Calculated properties

formula; case; method; remark; result
the aqueous cleavage of the Ge-Si bond of Ge(SiH3)(OH)2-SiH3 (a cluster model of SiGe) by F⁻; 1 further explicit water, etchant at 1 mol/L, an alternative to the lowest path found, associative path; PBE0-D3(BJ)/SMD//B3LYP-D4; "this method missed its lab check; with so few waters the separated reactants lie too high, so the etchant seems too reactive; ωB97M-V's barriers for Ge and SiGe are far above those from measured etch rates"; free energy of activation ΔG_act (25 °C, max. rise from reactants or any prior minimum) 98.4 kJ mol⁻¹
the reaction CH3C(O)CHC(CH2)O* + O* → CH2C(O)CHC(CH2)O* + OH* on Co(0001); -; RPBE//rev-vdW-DF2; not checked against measurements; reaction energy relative to isolated adsorbed species, without coadsorbate interactions 0.38 eV
α-cristobalite SiO2(101) with 4.9 single silanols per nm²; "etch step (*O)2HfF2 + HCl(g) → (*O)HfClF2···*OH (HCl adding across the Hf-O back bond; once the site has reacted with 1 HF; Hf in place of the reacting Si atom; the site also has a dative bond to *OH), 1.63 nm² cell"; r2SCAN+rVV10; this method missed its lab check on barriers; "E_a (from the adsorbed state) 0.18 eV; TS energy relative to isolated reactants -0.27 eV; backward activation energy E_a,b 0.33 eV; overall barrier height (largest energy of any state relative to any preceding state) 0.18 eV"
He + Ti system (two neutral atoms in free space); lowest-lying state found, central collision (b = 0), energy in the centre-of-mass frame; scalar-relativistic CCSD(T); not checked against measurements; "minimum approach distance at an energy of 1000 eV 0.2102 angstrom; minimum approach distance at an energy of 3000 eV 0.1082 angstrom"
PBr₂ + F channel of gas-phase PFBr₂ dissociation; -; B2GP-PLYP-D3(BJ)//ωB97X-D3(BJ); not checked against measurements; dissociation energy at 0 K 4.79 eV
SiCl₃N(CH₃)₂ on Si-terminated TaSi₂(101̄2); -; r2SCAN+rVV10//rev-vdW-DF2; the same calculation in rev-vdW-DF2 missed its lab check; "adsorption energy (negative values indicate binding) -0.75 eV; formation energy w.r.t. CH₄(g), NH₃(g), SiH₄(g), HCl(g) and H₂(g) -1.76 eV"
Ge (Fd-3m) with Te on 1.85% of the Ge sites (8.1×10²⁰ cm⁻³); periodic array of neutral dopants, at the undoped r2SCAN lattice, no spin-orbit coupling, conduction band edge taken at L; TASK on r2SCAN geometries; "the same calculation in HSE06 missed its lab check; the band edge that is followed isn't the host's outermost in this method"; computed bandgap shift of the undoped host with the same number of added electrons and a uniform compensating background -0.028 eV
a-InGaO (In:Ga = 3:1); "H atom (of a hydroxyl; nearest O at 0.978 and 2.04 Å; its O has In at 2.17 Å (which has 5 O), In at 2.32 Å (6 O), In at 2.37 Å (6 O)) at interstitial H (charge -1; as a hydroxyl; nearest metals In at 2.6 Å, In at 2.7 Å, In at 2.8 Å, In at 2.9 Å and In at 3.1 Å)"; r²SCAN; "such values missed their lab check, which had only other elements; a learned potential made the glass; it may ionize in a larger cell; metals trap two of the electrons, and in HSE06 such forms are almost never as stable as charge +1"; "²H C_Q 0.261 MHz; electric field gradient asymmetry parameter 0.06"
gaseous Zn(SH); name: (sulfanyl)zinc; ωB97X-D3(BJ); -; zero-point energy 0.228 eV
phosphorus-substituted Al₀.₇₅Sc₀.₂₅N in the wurtzite structure at an anion-site concentration of 8.33%; no applied stress, one SQS realization with cell contents Al₃₆Sc₁₂P₄N₄₄; HSE; -; c-axis longitudinal acoustic velocity with piezoelectric stiffening 9.30 km/s
a-Si₃N₄ slab terminated by NH₂ (4.3 nm⁻²) and NH (4.3 nm⁻²); "tetrakis(dimethylamido)hafnium adsorbed on a full inhibitor layer of dichlorodimethylsilane (bound by SiMe2Cl2 + H* → SiC2H6Cl* + HCl; 2.6 per nm²), slab cell with a surface area of 1.16 nm²"; r2SCAN+rVV10; "one patch of a glass that a learned potential made; the slab has a lower form"; "minimum molecule–inhibitor H–H distance 2.15 angstrom; height of the precursor's Hf relative to the undisturbed layer's topmost non-H atom 2.8 angstrom; net charge of the adsorbed molecule by Bader charge analysis 0.01 e"
the aqueous oxidation of the Ge-Si bond of Ge(SiH3)(OH)2-SiH3 (a cluster model of SiGe) by H2O2; 1 further explicit water, etchant at 1 mol/L, multistep oxidation; r2SCAN-D4/SMD//B3LYP-D4; "this method missed its lab check; the change with temperature is unreliable; ωB97M-V's barriers for Ge and SiGe are far above those from measured etch rates"; log10 of the reaction rate per bond in 1/s from the Eyring equation at 80 °C with 1 M etchant -2.0
an O vacancy near the interface of amorphous Al2O3 on amorphous InGa3Zn2O8; 3.9 Å into the amorphous InGa3Zn2O8 from interface 2, at a site bonded to 2 Ga + 1 Zn; r²SCAN; "one site in one model; one charge is only metastable; the glass itself may hold the carrier; a lower structure may be missing; the same calculation in HSE06 missed its lab check"; (+2/+1) charge transition level above the VBM of amorphous InGa₃Zn₂O₈ 2.20 eV
wurtzite GaN with B on 8.33% of the cation sites; (0001) film at +3% biaxial strain, one quasi-random Ga44B4N48 cell, lowest unconstrained path found for polarization reversal in 48 formula units; HSE06 on r2SCAN+rVV10 geometries; -; computed E_gap (at the transition state) 3.0 eV
pristine (001) facet of C54-type TiSi₂; "surface Ti atom (bonded to 8 Si, and to F of the adsorbate; 0.1 Å above the adsorbate-free surface's top heavy atom; one of 4 alike) beside reacted MoF6 (split into F4Mo (on Si and Ti) and 2 × F (on Ti)), adsorbed at a surface density of 0.64 × 10¹⁴ per cm²"; PBEsol ΔSCF on r2SCAN+rVV10 geometries; "its lab check passed, but had no case like this; the thin slab distorts; the surface is metastable, as it has a lower form; other products may be lower"; Ti 2p3/2 binding energy shift relative to the substrate peak 0.87 eV
loss of one H atom from adsorbed CH₃CH₂CH₂C to the Al/Ir-terminated IrAl(110) surface, leaving CH₃CH₂CHC* and H*; -; rev-vdW-DF2; not checked against measurements; reaction energy relative to isolated adsorbed species, without coadsorbate interactions -0.15 eV
bare Mo(110); ordered monolayer of the carboxylic acid C13H10O2 (R-COOH → RCOO* + ½ H2, R = biphenyl-4-yl), 4.77 molecules per nm², 2 per cell; rev-vdW-DF2; "this kind of calculation missed its lab check; such tilts were far too large"; average inclination of the tails to the substrate normal 8.5 deg
the reaction CH3CHCH* → CH3CCH* + H* on Ni(111); -; harmonic transition-state theory on rev-vdW-DF2; this method missed its lab check on barriers; "log10(k_f/s⁻¹) at 200 °C 10.5; log10(k_f/s⁻¹) at 300 °C 10.9; log10(k_f/s⁻¹) at 400 °C 11.2; log10 of the reverse reaction rate per site in s⁻¹ at unit coverages and 300 °C 4.4"
2H-AlN; Se_N, charge state -1, free-carrier scattering neglected, defect concentration 1 × 10²⁰ cm⁻³; PBEsol (partly with r2SCAN force constants) + T-matrix and Boltzmann transport; "the same calculation in r2SCAN missed its lab check on dopants that give free carriers; the defect's scattering is probably a little low"; "lattice thermal conductivity perpendicular to the c axis at 300 K 103 W/m·K; lattice thermal conductivity along the c axis at 300 K 101 W/m·K"
wurtzite Al0.67Sc0.33N with Gd on 2.08% of the cation sites; stress-free, one quasi-random Al31Sc16GdN48 cell, single domain; r²SCAN; the same calculation in r2SCAN+rVV10 missed its lab check; "d33 21.4 pm/V; d31 -7.8 pm/V; d15 -2.5 pm/V; d33,f with in-plane substrate clamping, along c 11.65 pm/V"
a perfect crystal of CsCl-type NiAl; pulled normal to (111) at 0 K with the lateral lattice held and no shear, in its smallest cell, which allows no slip, tension positive; r²SCAN; -; "stress along the loading direction at 30% strain 29.5 GPa; stress along the loading direction at 33% strain 29.1 GPa; stress along the loading direction at 36% strain 28.7 GPa"
H at an interstitial site in amorphous In-Ga oxide (In:Ga = 2:1 at. ratio); averaged over sites; HISS + transition-state theory with r2SCAN prefactors; "a learned potential made the glass; not checked against measurements; only 10 of 32 sites gave a value; in r2SCAN it would probably ionise first at some sites; a larger cell would probably lower r2SCAN's barrier at most sites"; "lg(k/s⁻¹) at 100 °C of the lowest-barrier reaction turning metal-bound H into hydroxyl, q = -1 -5.5; lg(k/s⁻¹) at 250 °C of the lowest-barrier reaction turning metal-bound H into hydroxyl, q = -1 -0.1; lg(k/s⁻¹) at 400 °C of the lowest-barrier reaction turning metal-bound H into hydroxyl, q = -1 3.0"
amorphous Ga₂O₃; nearest metal to an H on metal at an O vacancy holding two H (charge 0); HSE06 on r2SCAN geometries; "such values missed their lab check; a learned potential made the glass"; "site-averaged magnitude of the ⁷¹Ga NMR quadrupolar coupling C_Q (8 such Ga sites) 20.5 MHz; absolute ⁷¹Ga C_Q (lowest of 8 sites where that metal is Ga) 4.6 MHz; largest absolute ⁷¹Ga NQCC (C_Q) across 8 sites where that atom is Ga 41.2 MHz; 1σ spread of the ⁷¹Ga NQCC (C_Q, absolute value) across 8 Ga-occupied sites 11.5 MHz"
diamond cubic Si; Hᵢ-Cᵢ complex, spin-polarized, total moment 1 μB at charge state 0 and 0 μB at charge state -1; DD-r2SCAN; -; "(0/-1) level relative to the valence band maximum 1.08 eV; (0/-1) level's depth below the conduction band minimum 0.07 eV"